Simulation summary

Formula & Symmetry & Method & Remark & Formation energy per atom [eV per atom] \\
\hline
BaCdO2 & Pnma & DFT (LDA) & doubtful: it includes the strain energy of another functional's geometry & -2.07 \\
FrK$_3$I$_4$ & Cmmm, no. 65 & rev-vdW-DF2 & - & -1.72 \\